Computed values

Crystal	Case	Theory	Remark	Result
amorphous SiO2 of ordinary density, built by bond switching	reaction Si-O + HCl → Si-Cl + H-O of one molecule with one Si-O bond, at one 1.62 Å bond picked for a low transition state, with the attacked Si bonded to 4 O, and the leaving O to 2 Si at an angle of 122° to the bond	r2SCAN+rVV10	barely checked against measurements; the glass is a bond-switching model; probably about 0.2 eV too low, to judge by coupled cluster on molecules; the attacked bond doesn't fully break	transition state energy ETS (referenced to the free gas and pristine glass) 0.47 eV; activation energy Ea from the lowest-energy pre-reaction state at the bond 0.60 eV
amorphous SiOCN with 11 at.% H (Si40O40N18C10H14 model)	reaction Si-O + CH3OH → Si-OCH3 + H-O of one molecule with one Si-O bond, one typical bond, r = 1.64 Å, θ(Si–O–Si) = 120°, nearest neighbors of attacked Si: 2 O and 2 C, of leaving O: 2 Si	rev-vdW-DF2 on r2SCAN+rVV10 geometries	barely checked against measurements; the glass is a bond-switching model; other bonds change too; probably about 0.2 eV too low, to judge by coupled cluster on molecules; the attacked bond doesn't fully break	transition state energy ETS (referenced to the free gas and pristine glass) 2.05 eV; activation energy Ea from the lowest-energy pre-reaction state at the bond 2.76 eV
amorphous As2Se3	reaction As-Se + HF → As-F + H-Se of one molecule with one As-Se bond, lowest found in a search over such bonds	r2SCAN+rVV10	barely checked against measurements; a learned potential made the glass; probably about 0.2 eV too low, to judge by coupled cluster on molecules	transition state energy ETS (referenced to the free gas and pristine glass) 0.48 eV
a-SiO2 (1 OH per 6 Si, Si36O75H6 supercell)	reaction Si-OH + HBr → Si-Br + H2O of one molecule with one Si-OH bond, one typical bond, r(Si–O) = 1.61 Å, CN(attacked Si) = 4 O, CN(leaving O) = 1 H + 1 Si, θ at O = 120° relative to the bond	r2SCAN on r2SCAN+rVV10 geometries	barely checked against measurements; the glass is a bond-switching model; probably about 0.2 eV too low, to judge by coupled cluster on molecules; leaves out any barrier to the bond's final parting	transition state energy ETS (referenced to the free gas and pristine glass) 1.26 eV; activation energy Ea from the lowest-energy pre-reaction state at the bond 0.12 eV
bare rutile TiO2(110)	ligand transfer O* + PCl3 → O-PCl2* + Cl*, which hands Cl to a top Ti atom (originally bonded to 5 O), 1.15 nm² cell	RPBE//r2SCAN+rVV10	not checked against measurements; a higher saddle may lie on the way; a lower path may exist; a spin crossing wasn't calculated; its electronic state is in doubt; other bonds change too; sensitive to the slab's thickness; the saddle covers only a later part of the step	energy of the transition state relative to the isolated reactants 1.30 eV
amorphous CaMgSi2O6	reaction Si-O + NH3 → Si-NH2 + H-O of one molecule with one Si-O bond, at one 1.68 Å bond picked as typical, with the attacked Si bonded to 4 O, and the leaving O to 2 Si and 1 Ca at angles of 89° and 124° to the bond	rev-vdW-DF2 on r2SCAN+rVV10 geometries	barely checked against measurements; a learned potential made the glass; other bonds change too; probably about 0.2 eV too low, to judge by coupled cluster on molecules; the search is unsure in glasses with a metal; the highest of 2 saddles; includes a lasting rearrangement of the glass	transition state energy ETS (referenced to the free gas and pristine glass) 1.91 eV